Calculated properties

| Crystal | Space group | Theory | Remark | Highest-frequency Γ mode without LO–TO splitting [1/cm] |
|---|---|---|---|---|
| Pb4SSe2Te | No. 8 | MACE-MPA-0 (machine-learned potential) | without LO-TO splitting | 165 |
| WTaCN | No. 160 | PET-MAD-S 1.6 (machine-learned potential) | without LO-TO splitting | 726 |